Relaxed structures from a DFT study of these cases:
- H2 adsorbed on amorphous TiO2 with 4.1 OH per nm², carrying the product of O-H* + Ru(chd)(CO)3 → O-Ru(CO)3(chd·H)*
- the reaction Ru(CO)3(chd·H)* + H2 → RuH(CO)3* + chd·H2 on amorphous TiO2 with 4.1 OH per nm², carrying the product of O-H* + Ru(chd)(CO)3 → O-Ru(CO)3(chd·H)*
- the reaction Ru(CO)3(chd·H)* + H2 → RuH(CO)3(chd·H)* + H* (with that H on an atom that held the fragment) on amorphous TiO2 with 4.1 OH per nm², carrying the product of O-H* + Ru(chd)(CO)3 → O-Ru(CO)3(chd·H)*
- the reaction Ru(CO)3(chd·H)* + H2 → Ru(CO)2(chd·H)(H2)* + CO on amorphous TiO2 with 4.1 OH per nm², carrying the product of O-H* + Ru(chd)(CO)3 → O-Ru(CO)3(chd·H)*

They can include metastable forms and reference structures, such as a clean host or a free molecule. Learned potentials proposed many of the starting structures, and made any amorphous part.

A slab (C9H16O78RuTi36), relaxed in r2SCAN+rVV10 with the first 47 atoms held:
140
Lattice="13 0 0 -6.5 11.2583 0 0 0 30" pbc="T T F"
O 7.145 3.862 6
O -3.152 5.491 6.403
O 4.19 3.112 6.476
O 3.922 0.177 6.751
Ti 8.773 4.061 6.781
O -2.293 8.465 6.923
O 9.6 2.466 7.042
Ti 5.65 3.967 7.07
Ti -2.344 6.75 7.476
Ti 3.905 1.723 7.724
O 5.365 5.664 7.66
Ti -2.189 10.043 7.885
O -0.652 6.258 7.987
Ti 9.406 1.253 8.396
O 8.118 4.448 8.43
O 4.618 8.38 8.356
O 4.009 11.092 8.418
O 5.609 2.754 8.466
O 7.615 0.843 8.588
O 2.293 1.978 8.579
O -0.467 9.516 8.633
O -3.709 9.711 8.83
Ti 5.281 6.845 9.042
O 4.681 0.531 9.054
O -3.212 6.684 9.059
O 7.301 7.459 9.077
O 1.489 4.777 9.332
O 6.505 10.214 9.358
Ti 4.756 9.804 9.48
Ti 6.247 1.338 9.596
Ti 8.244 5.801 9.605
Ti 0.102 5.889 9.558
Ti -5.104 9.102 9.731
O 9.808 2.031 9.946
O 3.756 6.204 9.909
Ti 1.299 1.832 10.098
Ti 0.307 9.35 10.187
O 2.165 9.78 10.227
O -0.526 1.768 10.281
O 6.402 5.481 10.282
O 0.693 7.411 10.531
Ti 2.87 4.807 10.566
O -1.097 5.112 10.661
O 4.293 3.589 10.766
O 5.373 8.192 10.752
O -0.17 11.157 10.923
O 1.778 0.325 10.963
O 6.785 2.572 11.073
Ti 10.987 1.42 11.196
O 8.901 5.037 11.155
O 1.809 3.079 11.343
O -1.388 8.984 11.259
O 4.392 10.719 11.281
Ti 5.808 4.258 11.445
O -4.378 8.754 11.43
Ti -2.454 4.95 11.836
Ti 2.66 10.119 11.963
O 10.712 3.055 12.14
O 1.958 5.511 12.103
O 8.778 0.724 12.159
Ti 1.498 7.292 12.308
Ti -2.816 8.579 12.334
O 4.686 5.58 12.376
Ti 5.064 7.496 12.355
O 3.122 8.123 12.362
O 0.934 9.361 12.436
O -2.439 6.761 12.532
Ti -0.756 10.426 12.623
Ti 2.137 0.088 12.725
Ti 7.469 1.848 12.676
O -2.706 10.641 12.703
O 6.795 6.986 12.992
O 11.896 1.178 13.094
Ti 1.863 3.399 13.211
O 6.34 3.889 13.321
O 6.271 0.747 13.47
O 5.435 8.965 13.467
O 2.13 1.649 13.592
O -5.612 10.33 13.584
O -2.248 4.732 13.793
Ti -1.461 2.998 13.88
O 0.249 3.679 13.947
O 0.506 6.935 13.866
O -1.216 9.152 13.906
Ti 5.38 10.786 13.903
H 0.269 6.005 14.011
Ti 7.323 8.367 13.996
O 3.454 10.458 14.019
O 8.397 2.608 14.127
O -3.786 8.175 14.066
O 3.251 4.016 14.224
Ti 4.782 4.934 14.202
Ti -2.936 6.425 14.429
O 4.393 6.67 14.691
H 7.121 0.384 14.936
O 8.504 5.615 15.017
Ti 7.495 4.145 15.06
H 4.477 1.082 15.282
O 10.801 2.397 15.392
Ti -0.487 8.358 15.384
O 1.334 8.894 15.523
O 7.874 0.35 15.558
O -1.65 6.828 15.55
H -2.966 10.132 15.62
O 5.868 4.611 15.697
O 6.737 8.182 15.704
Ti 2.678 10.028 15.656
O 5.77 11.072 15.654
H -4.319 11.249 15.674
Ti 9.076 1.865 15.798
Ti 5.036 7.575 16.145
H 6.187 10.309 16.087
C -3.403 10.949 16.196
C 4.043 0.894 16.267
H 3.447 1.777 16.519
O 8.18 3.191 16.544
O 3.972 8.978 16.456
O -1.173 9.219 16.709
O 9.805 0.333 16.845
H 10.776 0.305 16.887
H 5.942 0.094 16.958
C 5.15 0.75 17.316
H 5.618 1.725 17.492
H 5.443 5.657 17.469
O 5.095 6.549 17.626
C -3.829 10.502 17.575
H -4.824 10.081 17.679
O -3.543 6.533 17.941
C -2.979 7.509 18.092
Ru -2.176 9.216 18.544
C 4.591 0.263 18.63
C -3.269 11.146 18.698
H 6.729 8.124 19.107
C -0.44 8.677 19.187
H 5.054 0.633 19.539
O 0.609 8.38 19.515
H 7.009 8.671 19.527
H -3.813 11.2 19.635
C -2.912 9.046 20.244
O -3.338 8.91 21.299

A slab (C9H16O78RuTi36), relaxed in r2SCAN+rVV10 with the first 47 atoms held:
140
Lattice="13 0 0 -6.5 11.2583 0 0 0 30" pbc="T T F"
O 7.145 3.862 6
O -3.152 5.491 6.403
O 4.19 3.112 6.476
O 3.922 0.177 6.751
Ti 8.773 4.061 6.781
O -2.293 8.465 6.923
O 9.6 2.466 7.042
Ti 5.65 3.967 7.07
Ti -2.344 6.75 7.476
Ti 3.905 1.723 7.724
O 5.365 5.664 7.66
Ti -2.189 10.043 7.885
O -0.652 6.258 7.987
Ti 9.406 1.253 8.396
O 8.118 4.448 8.43
O 4.618 8.38 8.356
O 4.009 11.092 8.418
O 5.609 2.754 8.466
O 7.615 0.843 8.588
O 2.293 1.978 8.579
O -0.467 9.516 8.633
O -3.709 9.711 8.83
Ti 5.281 6.845 9.042
O 4.681 0.531 9.054
O -3.212 6.684 9.059
O 7.301 7.459 9.077
O 1.489 4.777 9.332
O 6.505 10.214 9.358
Ti 4.756 9.804 9.48
Ti 6.247 1.338 9.596
Ti 8.244 5.801 9.605
Ti 0.102 5.889 9.558
Ti -5.104 9.102 9.731
O 9.808 2.031 9.946
O 3.756 6.204 9.909
Ti 1.299 1.832 10.098
Ti 0.307 9.35 10.187
O 2.165 9.78 10.227
O -0.526 1.768 10.281
O 6.402 5.481 10.282
O 0.693 7.411 10.531
Ti 2.87 4.807 10.566
O -1.097 5.112 10.661
O 4.293 3.589 10.766
O 5.373 8.192 10.752
O -0.17 11.157 10.923
O 1.778 0.325 10.963
O 6.783 2.573 11.075
Ti 10.987 1.421 11.195
O 8.898 5.035 11.154
O 1.81 3.078 11.344
O -1.385 8.985 11.269
O 4.394 10.72 11.28
Ti 5.807 4.258 11.446
O -4.382 8.752 11.427
Ti -2.457 4.951 11.833
Ti 2.662 10.121 11.96
O 10.71 3.055 12.137
O 1.958 5.513 12.101
O 8.779 0.723 12.156
Ti 1.498 7.293 12.308
Ti -2.824 8.579 12.332
O 4.682 5.582 12.374
Ti 5.062 7.497 12.355
O 3.123 8.124 12.362
O 0.937 9.355 12.433
O -2.444 6.763 12.526
Ti -0.75 10.411 12.636
Ti 2.142 0.09 12.725
Ti 7.467 1.843 12.675
O -2.707 10.63 12.717
O 6.792 6.984 12.995
O 11.906 1.185 13.091
Ti 1.862 3.398 13.213
O 6.332 3.893 13.323
O 6.273 0.742 13.472
O 5.438 8.969 13.463
O 2.131 1.648 13.598
O -5.608 10.332 13.582
O -2.255 4.733 13.788
Ti -1.46 3.004 13.877
O 0.249 3.689 13.946
O 0.502 6.92 13.864
O -1.194 9.155 13.937
Ti 5.393 10.793 13.896
H 0.267 5.987 13.994
Ti 7.316 8.366 13.998
O 3.468 10.474 14.009
O 8.393 2.61 14.126
O -3.792 8.181 14.058
O 3.246 4.021 14.227
Ti 4.777 4.939 14.202
Ti -2.953 6.426 14.419
O 4.387 6.676 14.688
H 7.127 0.385 14.941
O 8.489 5.619 15.018
Ti 7.485 4.147 15.059
H 4.448 1.002 15.28
O 10.803 2.408 15.39
Ti -0.451 8.324 15.394
O -1.682 6.83 15.543
O 1.36 8.919 15.453
O 7.88 0.358 15.563
Ti 2.694 10.047 15.642
O 5.858 4.614 15.698
O 6.732 8.183 15.707
H -2.932 10.032 15.653
H -4.313 11.11 15.707
O 5.773 11.075 15.651
Ti 9.077 1.877 15.797
Ti 5.028 7.577 16.146
H 6.186 10.31 16.084
C -3.385 10.843 16.225
C 4.029 0.813 16.271
H 3.412 1.684 16.52
O 8.176 3.197 16.544
O 3.967 8.981 16.459
O -1.1 9.176 16.743
O 9.816 0.351 16.842
H 10.786 0.327 16.88
H 0.398 6.447 16.919
H 1.03 6.847 16.879
H 5.953 0.068 16.952
C 5.15 0.711 17.31
H 5.597 1.698 17.468
H 5.415 5.655 17.47
O 5.059 6.544 17.622
C -3.785 10.401 17.614
H -4.767 9.954 17.731
O -3.332 6.42 18.056
C -2.816 7.427 18.176
C 4.616 0.229 18.637
Ru -2.08 9.176 18.588
C -3.232 11.074 18.722
C -0.32 8.728 19.231
H 5.076 0.626 19.535
O 0.743 8.493 19.564
H -3.768 11.126 19.664
C -2.798 9.011 20.297
O -3.213 8.877 21.356

A slab (C9H14O78RuTi36), relaxed in r2SCAN+rVV10 with the first 47 atoms held:
138
Lattice="13 0 0 -6.5 11.2583 0 0 0 30" pbc="T T F"
O 7.145 3.862 6
O -3.152 5.491 6.403
O 4.19 3.112 6.476
O 3.922 0.177 6.751
Ti 8.773 4.061 6.781
O -2.293 8.465 6.923
O 9.6 2.466 7.042
Ti 5.65 3.967 7.07
Ti -2.344 6.75 7.476
Ti 3.905 1.723 7.724
O 5.365 5.664 7.66
Ti -2.189 10.043 7.885
O -0.652 6.258 7.987
Ti 9.406 1.253 8.396
O 8.118 4.448 8.43
O 4.618 8.38 8.356
O 4.009 11.092 8.418
O 5.609 2.754 8.466
O 7.615 0.843 8.588
O 2.293 1.978 8.579
O -0.467 9.516 8.633
O -3.709 9.711 8.83
Ti 5.281 6.845 9.042
O 4.681 0.531 9.054
O -3.212 6.684 9.059
O 7.301 7.459 9.077
O 1.489 4.777 9.332
O 6.505 10.214 9.358
Ti 4.756 9.804 9.48
Ti 6.247 1.338 9.596
Ti 8.244 5.801 9.605
Ti 0.102 5.889 9.558
Ti -5.104 9.102 9.731
O 9.808 2.031 9.946
O 3.756 6.204 9.909
Ti 1.299 1.832 10.098
Ti 0.307 9.35 10.187
O 2.165 9.78 10.227
O -0.526 1.768 10.281
O 6.402 5.481 10.282
O 0.693 7.411 10.531
Ti 2.87 4.807 10.566
O -1.097 5.112 10.661
O 4.293 3.589 10.766
O 5.373 8.192 10.752
O -0.17 11.157 10.923
O 1.778 0.325 10.963
O 6.779 2.57 11.076
Ti 10.989 1.424 11.195
O 8.902 5.038 11.154
O 1.801 3.088 11.334
O -1.388 8.98 11.273
O 4.386 10.726 11.271
Ti 5.808 4.258 11.446
O -4.391 8.754 11.436
Ti -2.455 4.951 11.838
Ti 2.665 10.123 11.959
O 10.703 3.053 12.146
O 1.961 5.511 12.102
O 8.766 0.715 12.162
Ti 1.506 7.299 12.301
Ti -2.83 8.577 12.335
O 4.692 5.593 12.369
Ti 5.079 7.507 12.363
O 3.128 8.128 12.366
O 0.934 9.348 12.426
O -2.447 6.761 12.536
Ti -0.754 10.416 12.632
Ti 2.154 0.105 12.729
Ti 7.451 1.834 12.68
O -2.704 10.622 12.716
O 6.802 6.998 13.002
O 11.92 1.186 13.09
Ti 1.867 3.429 13.2
O 6.337 3.897 13.321
O 5.471 9.007 13.434
O 6.254 0.74 13.478
O 2.192 1.68 13.564
O -5.57 10.369 13.646
O -2.234 4.737 13.793
O 0.482 6.885 13.839
Ti -1.462 2.998 13.883
H 0.227 5.954 13.946
Ti 5.407 10.81 13.922
O 0.256 3.672 13.954
Ti 7.332 8.386 14.003
O -1.183 9.166 13.952
O 3.483 10.491 14.019
O 8.372 2.582 14.138
O -3.777 8.183 14.073
O 3.24 4.069 14.22
Ti 4.788 4.962 14.196
Ti -2.938 6.427 14.439
O 4.415 6.705 14.672
H 7.083 0.334 15.007
O 8.512 5.596 15.031
Ti 7.488 4.136 15.066
Ti -0.393 8.285 15.332
O 10.782 2.392 15.38
O 1.438 8.828 15.358
O 7.845 0.308 15.615
O -1.653 6.826 15.552
Ti 2.7 10.018 15.633
H 3.709 2.196 15.719
O 5.864 4.622 15.694
O 6.735 8.181 15.696
O 5.768 11.098 15.68
Ti 9.057 1.844 15.803
H 1.755 0.781 15.861
H 6.248 10.382 16.126
Ti 5.041 7.578 16.158
H -2.354 11.09 16.348
O 8.168 3.172 16.55
O 3.981 8.983 16.471
C 1.988 1.386 16.746
C 3.449 1.822 16.71
H 1.316 2.248 16.676
O 9.816 0.335 16.839
O -0.866 9.132 16.759
H 10.788 0.314 16.86
H 5.407 0.896 16.955
C 4.351 0.637 17.063
H 3.61 2.641 17.419
H 5.425 5.643 17.474
O 5.06 6.528 17.621
O -4.104 7.89 17.929
C 1.675 0.611 17.983
C -3.184 8.507 18.169
H 0.631 0.518 18.272
C 4.058 0.163 18.476
Ru -1.527 9.486 18.624
C 2.619 0.094 18.785
C 0.157 10.348 19.054
H 4.59 0.751 19.229
O 1.139 10.853 19.32
H -4.178 10.902 19.727
C -1.981 9.449 20.425
O -2.241 9.382 21.542

A slab (C8H16O77RuTi36), relaxed in r2SCAN+rVV10 with the first 47 atoms held:
138
Lattice="13 0 0 -6.5 11.2583 0 0 0 30" pbc="T T F"
O 7.145 3.862 6
O -3.152 5.491 6.403
O 4.19 3.112 6.476
O 3.922 0.177 6.751
Ti 8.773 4.061 6.781
O -2.293 8.465 6.923
O 9.6 2.466 7.042
Ti 5.65 3.967 7.07
Ti -2.344 6.75 7.476
Ti 3.905 1.723 7.724
O 5.365 5.664 7.66
Ti -2.189 10.043 7.885
O -0.652 6.258 7.987
Ti 9.406 1.253 8.396
O 8.118 4.448 8.43
O 4.618 8.38 8.356
O 4.009 11.092 8.418
O 5.609 2.754 8.466
O 7.615 0.843 8.588
O 2.293 1.978 8.579
O -0.467 9.516 8.633
O -3.709 9.711 8.83
Ti 5.281 6.845 9.042
O 4.681 0.531 9.054
O -3.212 6.684 9.059
O 7.301 7.459 9.077
O 1.489 4.777 9.332
O 6.505 10.214 9.358
Ti 4.756 9.804 9.48
Ti 6.247 1.338 9.596
Ti 8.244 5.801 9.605
Ti 0.102 5.889 9.558
Ti -5.104 9.102 9.731
O 9.808 2.031 9.946
O 3.756 6.204 9.909
Ti 1.299 1.832 10.098
Ti 0.307 9.35 10.187
O 2.165 9.78 10.227
O -0.526 1.768 10.281
O 6.402 5.481 10.282
O 0.693 7.411 10.531
Ti 2.87 4.807 10.566
O -1.097 5.112 10.661
O 4.293 3.589 10.766
O 5.373 8.192 10.752
O -0.17 11.157 10.923
O 1.778 0.325 10.963
O 6.783 2.57 11.075
Ti 10.987 1.421 11.196
O 8.902 5.038 11.155
O 1.809 3.078 11.345
O -1.392 8.985 11.252
O 4.391 10.72 11.281
Ti 5.808 4.258 11.445
O -4.379 8.756 11.43
Ti -2.454 4.953 11.838
Ti 2.661 10.117 11.962
O 10.709 3.056 12.142
O 1.958 5.513 12.101
O 8.775 0.721 12.158
Ti 1.496 7.291 12.307
Ti -2.815 8.578 12.333
O 4.683 5.58 12.374
Ti 5.062 7.495 12.355
O 3.121 8.123 12.362
O 0.932 9.359 12.432
O -2.439 6.761 12.535
Ti -0.758 10.426 12.62
Ti 2.136 0.086 12.725
Ti 7.466 1.842 12.677
O -2.707 10.643 12.703
O 6.792 6.982 12.995
O 11.899 1.18 13.094
Ti 1.863 3.393 13.213
O 6.341 3.895 13.321
O 6.267 0.742 13.473
O 5.434 8.965 13.466
O 2.127 1.644 13.597
O -5.612 10.329 13.584
O -2.247 4.735 13.797
Ti -1.462 2.999 13.881
O 0.249 3.68 13.948
O 0.494 6.919 13.858
O -1.221 9.139 13.89
Ti 5.384 10.787 13.901
H 0.26 5.987 13.997
Ti 7.319 8.364 13.998
O 3.457 10.465 14.017
O 8.391 2.602 14.129
O -3.791 8.173 14.066
O 3.253 4.013 14.222
Ti 4.782 4.935 14.2
Ti -2.936 6.429 14.436
O 4.39 6.67 14.687
H 7.112 0.373 14.95
O 8.511 5.613 15.038
Ti 7.494 4.145 15.06
H 4.424 1.131 15.351
O 10.795 2.397 15.39
Ti -0.47 8.354 15.362
O 1.357 8.878 15.476
O 7.866 0.34 15.57
O -1.66 6.839 15.566
Ti 2.683 10.025 15.649
H -2.906 10.124 15.615
O 5.869 4.612 15.696
O 6.732 8.175 15.705
O 5.77 11.075 15.653
H -4.316 11.166 15.681
Ti 9.07 1.86 15.798
Ti 5.029 7.569 16.147
H 6.183 10.312 16.09
C -3.391 10.901 16.208
C 3.987 0.893 16.324
O 8.177 3.187 16.545
O 3.973 8.979 16.457
H 3.338 1.734 16.588
O -1.108 9.248 16.684
O 9.807 0.334 16.842
H 10.777 0.309 16.882
H 5.933 0.211 17.018
C 5.085 0.786 17.386
H 5.414 5.64 17.462
H 5.47 1.787 17.611
O 5.067 6.531 17.619
H -4.769 9.889 17.638
C -3.811 10.395 17.566
H -2.858 7.768 17.886
H -2.13 7.466 18.156
Ru -2.034 9.234 18.546
C 4.55 0.195 18.673
C -3.307 11.021 18.716
C -0.277 8.907 19.226
H 4.975 0.572 19.597
O 0.79 8.791 19.61
H -3.866 11.022 19.645
C -2.766 8.948 20.221
O -3.208 8.742 21.261

A slab (C9H14O78RuTi36), relaxed in r2SCAN+rVV10 with the first 47 atoms held:
138
Lattice="13 0 0 -6.5 11.2583 0 0 0 30" pbc="T T F"
O 7.145 3.862 6
O -3.152 5.491 6.403
O 4.19 3.112 6.476
O 3.922 0.177 6.751
Ti 8.773 4.061 6.781
O -2.293 8.465 6.923
O 9.6 2.466 7.042
Ti 5.65 3.967 7.07
Ti -2.344 6.75 7.476
Ti 3.905 1.723 7.724
O 5.365 5.664 7.66
Ti -2.189 10.043 7.885
O -0.652 6.258 7.987
Ti 9.406 1.253 8.396
O 8.118 4.448 8.43
O 4.618 8.38 8.356
O 4.009 11.092 8.418
O 5.609 2.754 8.466
O 7.615 0.843 8.588
O 2.293 1.978 8.579
O -0.467 9.516 8.633
O -3.709 9.711 8.83
Ti 5.281 6.845 9.042
O 4.681 0.531 9.054
O -3.212 6.684 9.059
O 7.301 7.459 9.077
O 1.489 4.777 9.332
O 6.505 10.214 9.358
Ti 4.756 9.804 9.48
Ti 6.247 1.338 9.596
Ti 8.244 5.801 9.605
Ti 0.102 5.889 9.558
Ti -5.104 9.102 9.731
O 9.808 2.031 9.946
O 3.756 6.204 9.909
Ti 1.299 1.832 10.098
Ti 0.307 9.35 10.187
O 2.165 9.78 10.227
O -0.526 1.768 10.281
O 6.402 5.481 10.282
O 0.693 7.411 10.531
Ti 2.87 4.807 10.566
O -1.097 5.112 10.661
O 4.293 3.589 10.766
O 5.373 8.192 10.752
O -0.17 11.157 10.923
O 1.778 0.325 10.963
O 6.785 2.572 11.073
Ti 10.987 1.42 11.196
O 8.902 5.037 11.155
O 1.81 3.079 11.344
O -1.388 8.985 11.26
O 4.392 10.719 11.281
Ti 5.808 4.258 11.445
O -4.379 8.754 11.429
Ti -2.454 4.951 11.836
Ti 2.661 10.118 11.963
O 10.712 3.055 12.14
O 1.958 5.512 12.103
O 8.778 0.723 12.158
Ti 1.498 7.292 12.308
Ti -2.817 8.579 12.334
O 4.685 5.58 12.375
Ti 5.064 7.495 12.355
O 3.122 8.123 12.361
O 0.934 9.361 12.435
O -2.438 6.762 12.533
Ti -0.756 10.426 12.623
Ti 2.136 0.087 12.725
Ti 7.469 1.846 12.675
O -2.707 10.641 12.705
O 6.795 6.984 12.993
O 11.897 1.178 13.094
Ti 1.863 3.396 13.213
O 6.34 3.892 13.32
O 6.27 0.747 13.47
O 5.436 8.965 13.466
O 2.127 1.646 13.595
O -5.611 10.328 13.586
O -2.247 4.733 13.794
Ti -1.46 2.998 13.88
O 0.249 3.679 13.948
O 0.505 6.935 13.866
O -1.215 9.153 13.907
Ti 5.382 10.785 13.902
H 0.267 6.005 14.01
Ti 7.321 8.364 13.999
O 3.456 10.458 14.018
O 8.397 2.608 14.126
O -3.787 8.174 14.066
O 3.253 4.014 14.223
Ti 4.782 4.934 14.201
Ti -2.934 6.426 14.43
O 4.392 6.67 14.687
H 7.122 0.382 14.935
O 8.507 5.615 15.021
Ti 7.495 4.146 15.058
H 4.428 1.067 15.277
O 10.801 2.397 15.392
Ti -0.482 8.359 15.381
O 1.34 8.891 15.516
O 7.875 0.348 15.557
O -1.649 6.832 15.552
H -2.978 10.105 15.644
O 5.869 4.613 15.696
O 6.734 8.176 15.706
Ti 2.681 10.027 15.655
O 5.77 11.07 15.654
H -4.346 11.202 15.709
Ti 9.075 1.865 15.797
Ti 5.032 7.568 16.148
H 6.182 10.304 16.086
C -3.419 10.92 16.221
C 4.01 0.879 16.269
H 3.403 1.755 16.523
O 8.179 3.189 16.543
O 3.973 8.977 16.457
O -1.158 9.226 16.709
O 9.806 0.334 16.844
H 5.935 0.121 16.938
H 10.776 0.307 16.885
C 5.134 0.763 17.303
H 5.584 1.749 17.468
H 5.429 5.647 17.472
O 5.071 6.535 17.623
C -3.817 10.476 17.61
H -4.805 10.043 17.731
O -3.444 6.504 17.996
C -2.901 7.495 18.132
C 4.604 0.272 18.629
Ru -2.126 9.221 18.56
C -3.249 11.135 18.719
C -0.37 8.723 19.181
H 5.075 0.655 19.528
O 0.689 8.45 19.496
H -3.778 11.186 19.664
C -2.83 9.053 20.275
O -3.241 8.914 21.335

A slab (C8H16O77RuTi36), relaxed in r2SCAN+rVV10 with the first 47 atoms held:
138
Lattice="13 0 0 -6.5 11.2583 0 0 0 30" pbc="T T F"
O 7.145 3.862 6
O -3.152 5.491 6.403
O 4.19 3.112 6.476
O 3.922 0.177 6.751
Ti 8.773 4.061 6.781
O -2.293 8.465 6.923
O 9.6 2.466 7.042
Ti 5.65 3.967 7.07
Ti -2.344 6.75 7.476
Ti 3.905 1.723 7.724
O 5.365 5.664 7.66
Ti -2.189 10.043 7.885
O -0.652 6.258 7.987
Ti 9.406 1.253 8.396
O 8.118 4.448 8.43
O 4.618 8.38 8.356
O 4.009 11.092 8.418
O 5.609 2.754 8.466
O 7.615 0.843 8.588
O 2.293 1.978 8.579
O -0.467 9.516 8.633
O -3.709 9.711 8.83
Ti 5.281 6.845 9.042
O 4.681 0.531 9.054
O -3.212 6.684 9.059
O 7.301 7.459 9.077
O 1.489 4.777 9.332
O 6.505 10.214 9.358
Ti 4.756 9.804 9.48
Ti 6.247 1.338 9.596
Ti 8.244 5.801 9.605
Ti 0.102 5.889 9.558
Ti -5.104 9.102 9.731
O 9.808 2.031 9.946
O 3.756 6.204 9.909
Ti 1.299 1.832 10.098
Ti 0.307 9.35 10.187
O 2.165 9.78 10.227
O -0.526 1.768 10.281
O 6.402 5.481 10.282
O 0.693 7.411 10.531
Ti 2.87 4.807 10.566
O -1.097 5.112 10.661
O 4.293 3.589 10.766
O 5.373 8.192 10.752
O -0.17 11.157 10.923
O 1.778 0.325 10.963
O 6.785 2.569 11.075
Ti 10.987 1.42 11.196
O 8.903 5.034 11.154
O -1.393 8.987 11.25
O 1.81 3.082 11.34
O 4.389 10.721 11.278
Ti 5.81 4.255 11.443
O -4.383 8.769 11.436
Ti -2.452 4.952 11.836
Ti 2.661 10.119 11.962
O 10.717 3.055 12.143
O 1.963 5.51 12.107
O 8.78 0.725 12.162
Ti 1.496 7.292 12.312
Ti -2.812 8.587 12.334
O 4.687 5.58 12.373
Ti 5.059 7.498 12.354
O 3.122 8.127 12.367
O 0.934 9.363 12.433
O -2.443 6.764 12.526
Ti -0.753 10.43 12.622
Ti 2.132 0.083 12.725
Ti 7.471 1.849 12.681
O -2.705 10.651 12.702
O 6.789 6.985 12.992
O 11.899 1.173 13.101
Ti 1.867 3.406 13.207
O 6.351 3.893 13.318
O 6.277 0.745 13.474
O 5.442 8.978 13.454
O 2.111 1.651 13.581
O -5.599 10.337 13.623
O -2.234 4.737 13.795
Ti -1.45 2.998 13.88
O 0.256 3.685 13.949
O 0.51 6.943 13.864
O -1.222 9.133 13.88
Ti 5.377 10.788 13.923
H 0.29 6.012 14.029
Ti 7.319 8.367 13.993
O 3.451 10.462 14.035
O 8.404 2.609 14.131
O -3.791 8.176 14.068
O 3.27 3.998 14.222
Ti 4.79 4.938 14.197
Ti -2.92 6.428 14.424
O 4.388 6.673 14.682
H 7.112 0.388 14.969
O 8.523 5.628 15.03
Ti 7.51 4.157 15.056
H 3.751 1.38 15.25
O 10.813 2.397 15.392
Ti -0.524 8.408 15.414
H -1.871 11.14 15.483
O 7.871 0.364 15.584
O -1.666 6.859 15.574
O 1.298 8.923 15.556
O 5.888 4.637 15.688
O 6.729 8.169 15.7
Ti 2.667 10.034 15.673
O 5.769 11.064 15.678
Ti 9.086 1.872 15.801
C 4.122 0.691 16.013
Ti 5.024 7.564 16.149
H 6.179 10.295 16.107
H 1.965 0.199 16.289
H 5.986 1.72 16.411
O 8.201 3.208 16.542
H -3.779 8.603 16.502
O 3.957 8.969 16.453
O -1.267 9.329 16.661
C 2.929 0.187 16.79
O 9.814 0.337 16.846
H 10.785 0.301 16.883
C 5.085 1.423 16.945
H -3.398 7.984 16.924
H 4.598 2.347 17.277
H 5.415 5.638 17.473
O 5.056 6.526 17.618
Ru -2.991 9.444 17.87
H -0.355 11.056 17.902
C 2.949 0.289 18.19
C 5.456 0.598 18.176
C 4.199 0.06 18.838
H 2.031 0.378 18.759
C -4.547 9.229 18.84
H 5.975 1.23 18.903
C -2.063 8.225 19.016
O 7.469 9.059 19.407
O -1.484 7.541 19.72
H 4.191 0.031 19.922
